Simulation summary

RbC8 (Fddd) by r2SCAN meta-GGA -> states at the Fermi level 0.20 per eV per atom
trigonal Zn$_3$Pd$_2$Ni (#164) by r2SCAN meta-GGA -> states at the Fermi level 0.49 per eV per atom
Ca2GaN (Cmcm) by r2SCAN meta-GGA -> states at the Fermi level 0.31 per eV per atom
orthorhombic Pd$_2$Rh$_3$V$_3$ (#47) by r2SCAN meta-GGA -> states at the Fermi level 0.78 per eV per atom